Computed values

Within rev-vdW-DF2, CHCHCCCHCHCC(ads) on Rh(100) (remark: this method missed its lab check) is found to have a formation energy relative to CH4(g) and H2(g) of 7.54 eV.
Within r2SCAN+rVV10//rev-vdW-DF2, CHCCCHCCO(ads) on Ir(100) (remark: the same calculation in rev-vdW-DF2 missed its lab check) is found to have a formation energy E_f with respect to gaseous CH4, H2O and H2 of 6.97 eV.